Q: What does HSE give for F on O's site in amorphous In-Ga-Zn oxide (In:Ga:Zn = 10:1:1) (Fermi level at the conduction band minimum, against ½F2 and ½O2) (remark: a learned potential made the glass; not checked against measurements; the sites that gave a value needn't be typical; some sites trap no further electrons; some of its traps are shallow in r2SCAN, and may ionise in a larger cell)?
A: The standard deviation over sites of the formation energy (charge -1) is 0.96 eV.

Q: What does r²SCAN give for interstitial O in non-crystalline In-Zn oxide of metal ratio In:Zn = 5:1 (Fermi level at the conduction band edge, relative to ½O₂) (remark: a learned potential made the glass; not checked against measurements, and a related check on crystals missed)?
A: The standard deviation over sites of the formation energy (charge 0) is 0.23 eV and the standard deviation over sites of the formation energy (charge -2) is 0.30 eV.

Q: What does HSE06 (relaxed in HSE06) give for interstitial Cl in amorphous In-Ga-Zn-O with an In:Ga:Zn atomic ratio of 5:1:6 (Fermi level at the conduction band edge, relative to ½Cl₂) (remark: a learned potential made the glass; not checked against measurements)?
A: The standard deviation over sites of the formation energy (charge -1) is 0.38 eV.

Q: What does HSE06 (relaxed in HSE06) give for hydrogen interstitial (H_i) in amorphous InGaZnO₄ (Fermi level at the conduction band edge, relative to ½H₂) (remark: a learned potential made the glass; not checked against measurements; some of its traps are shallow in r2SCAN, and may ionise in a larger cell)?
A: The standard deviation over sites of the formation energy (charge -1) is 0.36 eV.

Task: estimate the r²SCAN result for interstitial H in amorphous In-Ga-Zn-O with an In:Ga:Zn atomic ratio of 1:2:1 (Fermi level at the conduction band edge, relative to ½H₂) (remark: a learned potential made the glass; not checked against measurements; some of its traps are shallow in r2SCAN, and may ionise in a larger cell).
Answer: standard deviation over sites of the formation energy (charge -1) 0.38 eV

Q: What does HSE give for interstitial Cl in non-crystalline In-Zn oxide of metal ratio In:Zn = 1:5 (Fermi level at the conduction band edge, relative to ½Cl₂) (remark: a learned potential made the glass; not checked against measurements)?
A: The standard deviation over sites of the formation energy (charge -1) is 0.34 eV.

Task: estimate the r²SCAN result for a single N-for-O substitution in an amorphous oxide with cation composition In:Ga:Zn = 2:1:2 (Fermi level at E_c, μ referenced to ½E[N₂] and ½E[O₂]) (remark: a learned potential made the glass; not checked against measurements, and a related check on crystals missed; a single hole may be bound too weakly).
Answer: standard deviation over sites of the formation energy (charge 0) 0.14 eV

Q: What does HSE06 (relaxed in HSE06) give for the F-for-O substitution in amorphous In-Zn oxide with 2 In to every 1 Zn (Fermi level at E_c, μ referenced to ½E[F₂] and ½E[O₂]) (remark: a learned potential made the glass; not checked against measurements; some sites trap no further electrons)?
A: The standard deviation over sites of the formation energy (charge +1) is 0.29 eV.

Q: What does HSE give for interstitial Cl in amorphous In-Ga-Zn-O with an In:Ga:Zn atomic ratio of 1:1:2 (Fermi level at the conduction band edge, relative to ½Cl₂) (remark: a learned potential made the glass; not checked against measurements)?
A: The standard deviation over sites of the formation energy (charge -1) is 0.30 eV.

Q: What does HSE give for interstitial H in amorphous In-Ga-Zn oxide (In:Ga:Zn = 3:2:1) (Fermi level at the conduction band minimum, against ½H2) (remark: a learned potential made the glass; not checked against measurements)?
A: The standard deviation over sites of the formation energy (charge +1) is 0.24 eV and the standard deviation over sites of the formation energy (charge -1, counting only the hydride at -1) is 0.29 eV.

Task: estimate the HISS result for a single F-for-O substitution in an amorphous oxide with cation composition In:Ga:Zn = 1:3:2 (Fermi level at E_c, μ referenced to ½E[F₂] and ½E[O₂]) (remark: a learned potential made the glass; not checked against measurements).
Answer: standard deviation over sites of the formation energy (charge +1) 0.48 eV

Task: estimate the HSE result for interstitial H in non-crystalline Ga-Zn oxide of metal ratio Ga:Zn = 1:2 (Fermi level at the conduction band edge, relative to ½H₂) (remark: a learned potential made the glass; not checked against measurements; some of its traps are shallow in r2SCAN, and may ionise in a larger cell).
Answer: standard deviation over sites of the formation energy (charge -1) 0.25 eV

Q: What does HISS give for an O vacancy occupied by a single H atom in a-In₂O₃ (Fermi level at E_c, μ referenced to ½E[O₂] and ½E[H₂]) (remark: a learned potential made the glass; not checked against measurements)?
A: The standard deviation over sites of the formation energy (charge +1) is 0.36 eV.

Task: estimate the DD-PBE0 result for hydrogen-occupied oxygen vacancy (one H) in a-In-Ga-Zn-O, metal atomic ratio In:Ga:Zn = 1:3:6 (Fermi level at E_c, μ referenced to ½E[O₂] and ½E[H₂]) (remark: a learned potential made the glass; not checked against measurements).
Answer: standard deviation over sites of the formation energy (charge +1) 0.36 eV

Q: What does HSE give for a single Cl-for-O substitution in an amorphous oxide with cation composition In:Ga:Zn = 4:2:3 (Fermi level at E_c, μ referenced to ½E[Cl₂] and ½E[O₂]) (remark: a learned potential made the glass; not checked against measurements)?
A: The standard deviation over sites of the formation energy (charge +1) is 0.60 eV.

Q: What does HSE06 (relaxed in HSE06) give for an O vacancy in amorphous In-Ga-Zn oxide (In:Ga:Zn = 5:1:3) (Fermi level at the conduction band minimum, against ½O2) (remark: a learned potential made the glass; not checked against measurements; some of its traps are shallow in r2SCAN, and may ionise in a larger cell)?
A: The standard deviation over sites of the formation energy (charge 0) is 0.38 eV.

Task: estimate the HSE result for interstitial Cl in amorphous In-Ga-Zn-O with an In:Ga:Zn atomic ratio of 4:1:1 (Fermi level at the conduction band edge, relative to ½Cl₂) (remark: a learned potential made the glass; not checked against measurements).
Answer: standard deviation over sites of the formation energy (charge -1) 0.39 eV

Q: What does DD-PBE0 give for a single H trapped at an O vacancy in amorphous Ga–Zn–O with an Ga:Zn cation ratio of 2:1 (Fermi level at E_c, μ referenced to ½E[O₂] and ½E[H₂]) (remark: a learned potential made the glass; not checked against measurements; some of its traps are shallow in r2SCAN, and may ionise in a larger cell)?
A: The standard deviation over sites of the formation energy (charge -1) is 0.48 eV.

Q: What does HSE06 (relaxed in HSE06) give for the F-for-O substitution in amorphous In-Zn oxide with 1 In to every 2 Zn (Fermi level at E_c, μ referenced to ½E[F₂] and ½E[O₂]) (remark: a learned potential made the glass; not checked against measurements; some sites trap no further electrons)?
A: The standard deviation over sites of the formation energy (charge +1) is 0.29 eV.

Q: What does HSE06 (relaxed in HSE06) give for F on O's site in amorphous In-Ga-Zn oxide (In:Ga:Zn = 2:1:3) (Fermi level at the conduction band minimum, against ½F2 and ½O2) (remark: a learned potential made the glass; not checked against measurements)?
A: The standard deviation over sites of the formation energy (charge +1) is 0.48 eV.

Q: What does DD-PBE0 give for interstitial Cl in amorphous In-Ga-Zn-O with an In:Ga:Zn atomic ratio of 2:1:1 (Fermi level at the conduction band edge, relative to ½Cl₂) (remark: a learned potential made the glass; not checked against measurements)?
A: The standard deviation over sites of the formation energy (charge -1) is 0.64 eV.

Q: What does HSE06 (relaxed in HSE06) give for interstitial H in amorphous In-Ga-Zn-O with an In:Ga:Zn atomic ratio of 2:2:1 (Fermi level at the conduction band edge, relative to ½H₂) (remark: a learned potential made the glass; not checked against measurements; some of its traps are shallow in r2SCAN, and may ionise in a larger cell)?
A: The standard deviation over sites of the formation energy (charge -1) is 0.47 eV.

Task: estimate the r²SCAN result for V_O in a-In-Ga-O (In:Ga = 1:1) (Fermi level at the conduction band edge, relative to ½O₂) (remark: a learned potential made the glass; not checked against measurements; some of its traps are shallow in r2SCAN, and may ionise in a larger cell).
Answer: standard deviation over sites of the formation energy (charge 0) 0.45 eV

Task: estimate the DD-PBE0 result for a single H trapped at an O vacancy in amorphous In–Ga–O with an In:Ga cation ratio of 2:1 (Fermi level at E_c, μ referenced to ½E[O₂] and ½E[H₂]) (remark: a learned potential made the glass; not checked against measurements; some of its traps are shallow in r2SCAN, and may ionise in a larger cell).
Answer: standard deviation over sites of the formation energy (charge -1) 0.48 eV

Q: What does HSE give for V_O in a-In-Zn-O (In:Zn = 1:3) (Fermi level at the conduction band edge, relative to ½O₂) (remark: a learned potential made the glass; not checked against measurements; some of its traps are shallow in r2SCAN, and may ionise in a larger cell)?
A: The standard deviation over sites of the formation energy (charge 0) is 0.34 eV.

Task: estimate the r²SCAN result for a single F-for-O substitution in an amorphous oxide with cation composition In:Ga:Zn = 3:1:1 (Fermi level at E_c, μ referenced to ½E[F₂] and ½E[O₂]) (remark: a learned potential made the glass; not checked against measurements; the sites that gave a value needn't be typical; some sites trap no further electrons; some of its traps are shallow in r2SCAN, and may ionise in a larger cell).
Answer: standard deviation over sites of the formation energy (charge -1) 0.63 eV

Q: What does r²SCAN give for the Cl-for-O substitution in amorphous In-Ga oxide with 3 In to every 1 Ga (Fermi level at E_c, μ referenced to ½E[Cl₂] and ½E[O₂]) (remark: a learned potential made the glass; not checked against measurements; some sites trap no further electrons)?
A: The standard deviation over sites of the formation energy (charge +1) is 0.37 eV.

Q: What does HSE give for the F-for-O substitution in amorphous In-Ga oxide with 1 In to every 2 Ga (Fermi level at E_c, μ referenced to ½E[F₂] and ½E[O₂]) (remark: a learned potential made the glass; not checked against measurements; some sites trap no further electrons)?
A: The standard deviation over sites of the formation energy (charge +1) is 0.35 eV.

Q: What does DD-PBE0 give for two H at a single O vacancy site in amorphous In Ga Zn oxide with In, Ga and Zn in the atomic ratio 2:3:1 (Fermi level at E_c, μ referenced to ½E[O₂] and ½E[H₂]) (remark: a learned potential made the glass; not checked against measurements)?
A: The standard deviation over sites of the formation energy (charge +2) is 0.54 eV and the standard deviation over sites of the formation energy (charge 0) is 0.42 eV.

Task: estimate the r²SCAN result for V_O in a-Ga-Zn-O (Ga:Zn = 1:5) (Fermi level at the conduction band edge, relative to ½O₂) (remark: a learned potential made the glass; not checked against measurements).
Answer: standard deviation over sites of the formation energy (charge +2) 0.68 eV and standard deviation over sites of the formation energy (charge 0) 0.29 eV

Task: estimate the HSE result for the F-for-O substitution in amorphous In-Zn oxide with 1 In to every 1 Zn (Fermi level at E_c, μ referenced to ½E[F₂] and ½E[O₂]) (remark: a learned potential made the glass; not checked against measurements; the sites that gave a value needn't be typical; some sites trap no further electrons; some of its traps are shallow in r2SCAN, and may ionise in a larger cell).
Answer: standard deviation over sites of the formation energy (charge -1) 1.16 eV

Q: What does r²SCAN give for a single H trapped at an O vacancy in amorphous In–Ga–O with an In:Ga cation ratio of 1:5 (Fermi level at E_c, μ referenced to ½E[O₂] and ½E[H₂]) (remark: a learned potential made the glass; not checked against measurements)?
A: The standard deviation over sites of the formation energy (charge +1) is 0.35 eV.